First-principles data

compound  case  functional  remark  log10(r_net / s⁻¹) per site at 150 °C, competing reactions neglected  log10(r_net / s⁻¹) per site at 250 °C, competing reactions neglected  log10(r_net / s⁻¹) per site at 350 °C, competing reactions neglected  log10(r_net / s⁻¹) per site at 450 °C, competing reactions neglected
methylated amorphous SiO2 (a model of SiOCH), with 2.8 Si-CH3 and 1.4 OH per nm²  reaction O-H* + HfCp(NMe2)3 → O-Hf(NMe2)3* + CpH (HfCp(NMe2)3 = (cyclopentadienyl)tris(dimethylamido)hafnium), 1.45 nm² cell, gas at 10 Pa  transition-state theory on HSE06-D3(BJ)//r²SCAN+rVV10  r2SCAN+rVV10 missed its lab check on sticking probabilities; one patch of a glass that a learned potential made; the slab may have a lower form; with estimated vibrations  -4.7  -4.4  -4.2  -4.0